CoAl in Pm-3m, helium interstitial defect (He_i), in equilibrium with helium at 1 bar, assuming no compound precipitates / PBEsol on rescaled r2SCAN geometries (remark: not checked against measurements; run without spin, though r2SCAN would give the crystal moments) / log10 of the helium solubility (atoms per host atom) at 100 °C: -79.1 / log10 of the helium solubility (atoms per host atom) at 400 °C: -46.6 / log10 of the helium solubility (atoms per host atom) at 800 °C: -31.5